With r2SCAN+rVV10, we obtain for a (121)-oriented AgInSiSe$_4$ surface in I$\bar{4}$, tetragonal (remark: may be polar) a surface energy σ of 0.68 J m⁻².

With DFT-r2SCAN, we obtain for Sc4Zr5 in R-3m a max. atomic moment of 0.22 μB, a saturation magnetization of 0.00 T, a Fermi-level spin polarization magnitude of 0.00 % and a ferromagnetic stabilization energy relative to the lowest competing magnetic order of -8 meV per magnetic atom.

Calculations on ScZrPd$_6$ in Fm$\bar{3}$m, cubic with phonons alone in PBEsol, at 300 K, with spin-orbit coupling yield a ρ$_{ph}$(300 K) with SOC of 6.96 uOhm cm and an electron mean free path at 300 K including spin-orbit coupling of 39.9 nm.

With r2SCAN+rVV10, we obtain for a (110)-oriented In$_7$AlSb$_8$ surface in F$\bar{4}$3m, cubic a surface energy σ of 0.57 J m⁻².

With DFT-r2SCAN, we obtain for YbFe3NiSb12 in R-3 a mass density of 8.14 g/cm^3 and a cohesive energy (E$_{coh}$) of 3.15 eV per atom.

Calculations on Ta2W2FeB4 in C2/m with DFT-r2SCAN yield a net magnetization of 0.22 μB per atom.

With DFT-r2SCAN, we obtain for cubic perovskite CsAuBr3 an optical transmission window width above the lowest-energy plasmon of 0.00 eV, a bandwidth of hyperbolic dispersion of 0.00 eV, a chroma C* of 6, a CIELAB L* of 41, a red–green coordinate a* of 1 and a b* of -6.

With DFT-r2SCAN, we obtain for orthorhombic LuGaO$_3$ a shear modulus of 96 GPa and an E-modulus of 249 GPa.

Calculations on NaPrCd2S4 in P-3m1 (carriers: electrons) with PBEsol, with HSE06's band energies yield an acoustic phonon contribution to electron resistivity (to the nearest 5%) of 0.00 % and a HSE06 electron DOS effective mass of 0.22 m_e.

Calculations on MgMoAl2B8 in P6/mmm with DFT-r2SCAN yield a mass density of 4.15 g/cm^3, an E$_{compound}$ − E$_{competing}$ phases of 54 meV atom⁻¹, a cohesive energy (E$_{coh}$) of 5.51 eV per atom and a density of states at the Fermi energy of 0.23 per eV per atom.

Calculations on BaW$_2$O$_6$ in C2/m, monoclinic with r2SCAN+U yield a shear modulus of 32 GPa and an E-modulus of 87 GPa.

When Nb2N (Co2N type) is measured, the formation enthalpy is -59.4 kcal/mol (298 K). With DFT-r2SCAN, we obtain for Nb$_2$N in Pbcn, orthorhombic an enthalpy of formation of -1.05 eV per atom.

With DFT-r2SCAN, we obtain for In$_3$Se$_4$ in R$\bar{3}$m, rhombohedral a K$_0$ of 29 GPa.

With r2SCAN+U, we obtain for CrV$_2$O$_4$ in Imma, orthorhombic a net magnetization of 0.00 μB per atom.

With DFT-HSE06, we obtain for zinc-blende BeS in F$\bar{4}$3m, cubic a cell volume per atom of 14.3 Å³ per atom.

With DFT-r2SCAN, we obtain for a (001)-oriented NaPd$_4$Sn$_4$ surface in I4/m, tetragonal a surface energy σ of 0.56 J m⁻².

With DFT-r2SCAN, we obtain for MgGeTeO$_6$ in P312, trigonal a shear modulus of 79 GPa and an E-modulus of 199 GPa.

With DFT-r2SCAN, we obtain for In$_3$TaO$_6$ in P312, trigonal a mass density of 5.98 g/cm^3, an E$_{compound}$ − E$_{competing}$ phases of 100 meV atom⁻¹ and a cohesive energy (E$_{coh}$) of 5.32 eV per atom.

With DFT-r2SCAN, we obtain for Zn$_4$BeO$_5$ in Imm2, orthorhombic a mass density of 5.47 g/cm^3 and a cohesive energy (E$_{coh}$) of 4.23 eV per atom.

With DFT-HSE06, we obtain for LiSiC2 in I41/amd a calculated E$_g$^dir of 1.18 eV.

Calculations on In$_4$Te$_2$S in Pnnm, orthorhombic with r2SCAN+rVV10 yield an enthalpy of formation of -0.42 eV per atom.

Calculations on Sn$_3$WO$_6$ in C2/m, monoclinic with Meep, on r2SCAN with the gap of HSE06 yield a polarization contrast ratio of the wire grid at a wavelength of 193 nm of 41.2 dB and an optical transmittance of the wire grid at a wavelength of 193 nm of 27 %.

With DFT-PBEsol, we obtain for a (10$\bar{1}$4)-oriented Ti$_2$BS surface in R$\bar{3}$m, rhombohedral a work function φ of 4.06 eV.

Calculations on Tl$_2$V$_3$O$_7$ in Cm, monoclinic with r2SCAN+U (remark: the magnetic order is undecided) yield a max. atomic moment of 0.70 μB and a saturation magnetization of 0.00 T.